| crystal | space group | functional | electronic permittivity by r2SCAN | observed |
|---|---|---|---|---|
| defect chalcopyrite CdGa2Te4 | - | r2SCAN | 8.70 | - |
| NaTaN2 | R-3m | r2SCAN | 7.75 | - |
| δ-GaSe | - | r2SCAN | 6.82 | GaSe (phase not stated): electronic permittivity 7 (single crystal, optical dielectric constant) |
| monoclinic PdSe2O5 | C2/c, monoclinic | r2SCAN | 4.27 | - |
| monoclinic Cs2Cd2Te2S | C2/m, monoclinic | r2SCAN | 5.15 | - |
| rhombohedral Ba3Nb2O8 | R-3, rhombohedral | r2SCAN | 3.55 | - |
| powellite (CaMoO4) | - | r2SCAN | 3.65 | - |
| kyawthuite (BiSbO4) | C2/c, monoclinic | r2SCAN | 4.95 | - |
| orthorhombic CuMg14AlO16 | Pmmm, orthorhombic | r2SCAN | 3.19 | - |
| triclinic AsTeS2 | P1, triclinic | r2SCAN | 5.36 | - |
| triclinic ordered ZnSn0.0625Ge0.5Si0.4375N2 | P1, triclinic | r2SCAN | 5.19 | - |
| tetragonal Ca2Ge7O16 | P-4b2, tetragonal | r2SCAN | 3.30 | - |
| Ag2InBSe4 | I-4 | r2SCAN | 8.18 | - |
| tetragonal BeCdGe2As4 | I-4, tetragonal | r2SCAN | 13.04 | - |
| monoclinic Cs2SiS3 | C2/m, monoclinic | r2SCAN | 3.27 | - |
| monoclinic ordered CuSn0.125Ge0.875ON | Cm, monoclinic | r2SCAN | 5.11 | - |